* gas-phase dissociative ionization e⁻ + SbH2(NHMe) → SbH2 + NHMe⁺ (rearranged) + 2 e⁻: B2GP-PLYP-D3(BJ)//ωB97X-D3(BJ) (remark: not checked against measurements) thermodynamic threshold energy at 0 K 8.25 eV
* Ag segregated to the coincidence interface between Cu(111) and Ru(0001), one solute atom per 0.72 nm², matched at 13:12 surface cells, rotated by 16.1°, Ru strained by -2.7% and -2.7%: r2SCAN meta-GGA (remark: not checked against measurements; an idealized interface, with no sites tried inside the Ru; the conductor would break within itself first) FS segregation energy on the Ru side of the fracture (reference: substitutional solute in bulk Cu, negative = bound) -0.30 eV
* Mo(110) with 0.9 F per nm² on its terrace, etch step *MoF + *F → MoF2(g) (the Mo is an adatom, and takes F from the terrace), 1.12 nm² cell: r²SCAN+rVV10 (remark: not checked against measurements) reaction energy with the products still adsorbed 0.42 eV, reaction energy to the adsorbed product in its most stable configuration found -0.26 eV
* an O vacancy with added 2 H near the interface of amorphous Al2O3 on amorphous InGaZnO4, 2.4 Å into the amorphous InGaZnO4 from interface 1: r2SCAN meta-GGA (remark: one site in one model; the passivant doesn't stay bonded at the defect; this method missed its lab check) bond length O-H (q = +4) 0.998 angstrom, harmonic O-H bond-stretching frequency, q = +4 3103 cm^-1, anharmonic O-H stretch vibration wavenumber, q = +4 2730 cm^-1, O-D stretch frequency in the harmonic approximation, charge state +4 2259 cm^-1, anharmonic O-D stretching frequency, charge state +4 2066 cm^-1
* gas-phase silylation MoH2Cp2 + SiH2Cl2 → MoH(SiHCl2)Cp2 + H2: ωB97X-D3(BJ) reacting Mo-H bond length in reactant 1 1.67 angstrom, Mayer bond index for the Mo-H bond that reacts in the first reactant 0.84, q_Hirshfeld(Mo) in the first reactant 0.35 e, reacting H-Si bond distance in reactant 2 1.47 angstrom, H-Si Mayer BO (reacting bond, reactant 2) 0.94
* fluorite-type CoSi2 (space group Fm-3m): rev-vdW-DF2 (remark: not checked against measurements) formation free energy at 200 °C including harmonic vibrational contributions -0.439 eV/atom, formation free energy at 300 °C including harmonic vibrational contributions -0.438 eV/atom, formation free energy at 400 °C including harmonic vibrational contributions -0.437 eV/atom
* HfO2 in the polar orthorhombic Pca2_1 structure with Al replacing 6.25% and Sc replacing 6.25% of the cations, charge-balanced by vacancies on 3.12% of the O sites, stress-free, one quasi-random Hf28Al2Sc2O62 cell: r2SCAN meta-GGA (remark: not checked against measurements) ⟨ε_∞⟩ 4.57
* non-crystalline InGaZnO4, O atom (bonded to 2 In and 1 Ga; 3.20 Å from the defect) at an O vacancy holding one H (charge -1; as H on metal; the missing O was bonded to 2 Ga and 1 Zn; nearest metals Zn at 1.6 Å, Ga at 1.8 Å, Ga at 1.9 Å, Zn at 3.2 Å and In at 3.3 Å): LAK on r²SCAN geometries (remark: such values missed their lab check; a learned potential made the glass; it may ionize in a larger cell; metals trap two of the electrons, and in HSE06 such forms are almost never as stable as charge +1; the sign means little, as η is near 1) C_Q (e²qQ/h) of ¹⁷O 3.53 MHz
* methylated a-SiO2 slab modeling SiOCH, bearing 2.8 Si-CH3 groups and 1.4 OH groups per nm², reaction O-H* + TiCl4 → O-TiCl3* + HCl, 1.45 nm² cell: optB88-vdW//r²SCAN+rVV10 (remark: not checked against measurements; one patch of a glass that a learned potential made; the slab may have a lower form) energy of the adsorbed products relative to the separated reactants -0.70 eV, reaction energy from the separated reactants to the separated products -0.29 eV, energy required to desorb the gaseous product 0.40 eV
* initially bare anatase TiO2(101), after adsorbing 3.4 HF per nm², reaction HF(g) → HF(surface, split or whole), 1.16 nm² cell: r²SCAN+rVV10 (remark: not checked against measurements; a rebuilt layer, which a real surface needn't reach) average reaction energy from zero to this coverage -1.37 eV, average reaction energy from 2.6 per nm² to this coverage -1.40 eV
* TaN (tantalum nitride) (space group P-6m2, No. 187), Co_Ta defect: optB86b-vdW on r²SCAN geometries (remark: not checked against measurements) dissolution energy of Co with elemental bulk Co and Ta as reference states 3.44 eV
* Ru(0001) with a quarter monolayer of atomic oxygen adsorbed at hcp hollows in a (2×2) arrangement, Si atom (bonded to 3 H and N, and to Ru of the surface) of intact adsorbed SiH3(NiPr2), coverage 0.99 per nm²: r²SCAN ΔSCF on r²SCAN+rVV10 geometries (remark: not checked against measurements; at best metastable, as a reacted form is lower) Si 2p3/2 XPS chemical shift vs. Si bonded to 3 H and N in the free SiH3(NiPr2) molecule, corrected by adding the work function of the surface without the adsorbate -0.67 eV, initial-state part of the Si 2p3/2 shift (relative to Si bonded to 3 H and N in gaseous SiH3(NiPr2), after adding the adsorbate-free surface's work function) 1.73 eV, final-state (screening) part of the Si 2p3/2 shift (relative to Si bonded to 3 H and N in gaseous SiH3(NiPr2), after adding the adsorbate-free surface's work function) -2.40 eV
* atomic O adsorbed on fluorinated α-Al2O3(0001), with 15.3 bridging F per nm², coverage 0.73 per nm², reacted: OF (with F from the surface, on Al): ωB97M-V//r²SCAN+rVV10 (remark: not checked against measurements; other products may be lower) reactive adsorption energy relative to the gas-phase molecule (negative = exothermic) -0.12 eV
* an isolated pair of neutral Ne and Lu atoms, lowest electronic state found, classical scattering by the repulsive part of the potential, by centre-of-mass energy: scalar-relativistic LDA (remark: not checked against measurements) transport cross-section σ_tr at E = 100 eV 3.21 Å², transport cross-section σ_tr at E = 300 eV 1.90 Å², transport cross-section σ_tr at E = 1000 eV 1.00 Å², transport cross-section σ_tr at E = 3000 eV 0.499 Å²
* TiAl3 (space group I4/mmm), interstitial Cl, most stable site, Cl next to 3 Al and 2 Ti, host Al displaced off the lattice sites, Cl taken from HCl with release of H2: r²SCAN+rVV10 on rescaled r²SCAN geometries (remark: not checked against measurements) dissolution energy neglecting zero-point vibrations 4.51 eV, solution energy including r2SCAN zero-point energy 4.52 eV
* Si(111) surface with each topmost Si atom bonded to one H atom, etch step (*Si)Si(OH)3 + HCl(g) → *SiH + SiCl(OH)3(g) (HCl breaking the last Si-Si back bond), 1.15 nm² cell: HSE06-D3(BJ)//r²SCAN+rVV10 with a ωB97M-V cluster correction (remark: r2SCAN+rVV10 missed its lab check on barriers) E_a (from the adsorbed state) 1.51 eV, transition-state energy relative to the separated reactants 1.16 eV, backward barrier from the surface-bound products 2.23 eV
* hexagonal La2O3 (space group P-3m1), interstitial W: r²SCAN with HSE06 band edges (remark: a lower state may be missing; an unsure finite-size correction; such peaks were too low in GaN) E_em (radiative e⁻ capture, initial charge +6) 1.84 eV
* bare Cu(111), tetrakis(dimethylamido)hafnium adsorbed on a full inhibitor layer of benzotriazole (bound by benzotriazole → C6H4N3* + ½ H2; 4.7 per nm²), 1.48 nm² cell: transition-state theory on r²SCAN+rVV10 (remark: not checked against measurements; with estimated vibrations) log10 of the molecular desorption rate constant in s⁻¹ at 150 °C 12.1
* free-standing (100) slab of polar orthorhombic (Pca21) ZrO2 with 6 cation layers, polar axis c, 1×2 cell, bare, doped with 1 Si for Zr per 51 Å² cell, dopants in the outermost cation layer: r²SCAN+rVV10 (remark: this method missed its lab check; includes the doped film's leaving its phase with the dopants in the middle) Si segregation energy relative to the slab centre (negative if favourable) -0.177 eV per Si
* Si32P4O74 model of phosphosilicate glass with one phosphorus atom per eight silicon atoms, reaction P=O + NH3 → P(NH2)-OH of one molecule with one P=O bond, at one 1.46 Å bond picked as typical, with the attacked P bonded to O at 1.46, O at 1.55, O at 1.57 and O at 1.57 Å, and the double bond's O to 1 P: transition-state theory on r²SCAN+rVV10 (remark: not checked against measurements; the glass is a bond-switching model; other bonds change too; includes the molecule's move from another atom, where it may react more easily; no tunnelling or back reaction) log10 of the attempt frequency in s⁻¹ at 25 °C, including the zero-point energy factor 15.5, log10 rate coefficient (s⁻¹, molecule already at the bond, 400 °C) -1.0, log10 of the attempt frequency in s⁻¹ at 400 °C, including the zero-point energy factor 14.2, log10 rate coefficient (s⁻¹, molecule already at the bond, 900 °C) 5.1, log10 of the attempt frequency in s⁻¹ at 900 °C, including the zero-point energy factor 13.9
* SiI2N(CH3)2 adsorbed on Si-terminated tetragonal MoSi2(112): r²SCAN+rVV10//rev-vdW-DF2 (remark: the same calculation in rev-vdW-DF2 missed its lab check) formation energy w.r.t. CH4(g), NH3(g), SiH4(g), HI(g) and H2(g) -1.84 eV
* the gas-phase dissociative electron attachment e⁻ + NbI → Nb⁻ + I: CCSD(T)//ωB97X-D3(BJ) (remark: not checked against measurements; includes a large, rough spin-orbit shift; an atom's spin-orbit lowering may be too small) thermodynamic threshold energy at 0 K 2.31 eV
* Ir(111)-(2×2) with 0.25 ML of O in fcc sites, surface Ir atom (bonded to 9 Ir, and to Cl of the adsorbate; 1.2 Å below the adsorbate-free surface's top heavy atom; one of 3 alike) beside reacted Cl2 (split into 2 × Cl (on Ir)), coverage 0.98 per nm²: r²SCAN on r²SCAN+rVV10 geometries (remark: other products may be lower) Bader effective charge of iridium in the ground state 0.16 e, final-state partial charge on Ir from Bader analysis, including the charge of the core hole -0.03 e, highest minus lowest initial-state Ir 4f7/2 core-level shift (CLS) among like atoms 0.07 eV
* zinc-blende silicon carbide, Ba_C defect, charge +4, no free-carrier scattering: r²SCAN + T-matrix and Boltzmann transport (remark: this method missed its lab check on dopants that give free carriers; the defect's scattering is probably a little low; rough, as it's largely extrapolated to long waves) lattice part of the thermal conductivity at 300 K with 1 × 10²¹ defects per cm³ 38.7 W/(m K)
* heavily doped Si (Fd-3m) with N substituting for 1.85% of the host atoms (9.2×10²⁰ cm⁻³), periodic array of neutral dopants, at the undoped r2SCAN lattice, site symmetry 3m, no spin-orbit coupling: TASK on r²SCAN geometries (remark: not checked against measurements; another form is close in energy, and other methods may prefer it) doping-induced shift of the lowest sublevel of the split conduction band edge (majority spin) -0.055 eV, spectral weight of the lowest sublevel of the split conduction band edge (majority spin) 70 %, doping-induced shift of the second-lowest majority-spin CBM sublevel 0.382 eV, spectral weight of the second-lowest level into which the conduction band edge splits (majority spin) 21 %
* amorphous In-Ga-Zn-O (In:Ga:Zn = 1:2:1), O atom (bonded to 2 In, 1 Ga and 1 Zn; 3.77 Å from the defect) at interstitial H (charge +1; as a hydroxyl; nearest metals In at 2.7 Å, Ga at 2.9 Å, In at 2.9 Å, Ga at 3.2 Å and Ga at 3.3 Å): HSE06 on r²SCAN geometries (remark: such values missed their lab check; a learned potential made the glass; includes a lasting rearrangement of the glass) C_Q (e²qQ/h) of ¹⁷O -0.71 MHz
* (0001) surface of wurtzite CoO bearing 5.7 bridging OH groups per square nanometre, representing cobalt native oxide, reaction Ru(tmm)(CO)3 → C7H5O3Ru* + H* (by C-H scission, and then H2O leaves to the gas, taking the surface's OH with it; Ru(tmm)(CO)3 = tricarbonyl(trimethylenemethane)ruthenium), 1.40 nm² cell, gas at 10 Pa: transition-state theory on optB88-vdW//r²SCAN+rVV10 (remark: not checked against measurements; this method nearly closes the oxide's gap; with estimated vibrations) k_B T² d ln k_des/dT for the gaseous product at 250 °C 1.11 eV, log10 k in s⁻¹ for the product desorption step at 250 °C 6.1
* free-standing HfO2 slab (parent phase: monoclinic P21/c, orientation: (100), cation layers: 6), with 2 HCl taken up on each face per 27 Å² cell: HSE06 on r²SCAN+rVV10 geometries (remark: not checked against measurements; sensitive to the arrangement of H; the k-mesh can miss a band edge) ionisation potential averaged over the two faces 8.54 eV, E_vac − E_CBM averaged over both faces 3.58 eV, calculated energy gap (counting any surface states) 4.96 eV
* free-standing (001) slab of polar orthorhombic (Pca21) Hf0.5Zr0.5O2 with 6 cation layers, polar axis c, Hf and Zr in alternate planes, with 1 × (O replaced by NH) on each face per 26 Å² cell, faces named by its polarization as cut: r²SCAN+rVV10 (remark: not checked against measurements; the film left that phase as it relaxed, and what it became depends on the search) avg. bond length (cation layer no. 1 from the +P surface) 2.083 angstrom, avg. bond length (cation layer no. 2 from the +P surface) 2.121 angstrom, avg. bond length (cation layer no. 3 from the +P surface) 2.128 angstrom, avg. bond length (cation layer no. 4 from the +P surface) 2.128 angstrom, avg. bond length (cation layer no. 5 from the +P surface) 2.123 angstrom, avg. bond length (cation layer no. 6 from the +P surface) 2.081 angstrom
* Al (single atom) / free-standing pristine hexagonal SiO2 bilayer, where it lands: r²SCAN+rVV10 net atomic charge of Al from Bader analysis 0.07 e, μ_Al (Hirshfeld) 0.87 Bohr magnetons, N↑ − N↓ 1 Bohr magnetons, shortest Al-O distance 3.20 angstrom, shortest Al-Si distance 3.80 angstrom
* polar orthorhombic HfO2 (space group 29) with a cation-site Ce fraction of 6.25%, clamped to the polar phase's (111) plane at 0% biaxial strain, in its own lowest orientation, one quasi-random Hf30Ce2O64 cell: DFT-LDA (remark: not checked against measurements) pseudocubic lattice parameter, shortest axis 5.011 angstrom, intermediate pseudocubic lattice parameter 5.031 angstrom, longest edge of the pseudocubic cell 5.196 angstrom
* Pca2₁ HfO2 with 6.25% Ni on cation sites, compensated by vacancies on 3.12% of O sites, stress-free, one quasi-random Hf30Ni2O62 cell, uniform polarization reversal through the tetragonal structure: r²SCAN+rVV10 (remark: this method missed its lab check; the tetragonal structure is distorted; real films switch at far lower fields) intrinsic coercive field from the maximum slope of the switching path, forward 25.8 MV/cm, theoretical intrinsic coercivity from the steepest slope of the polarization-reversal path, backward 16.4 MV/cm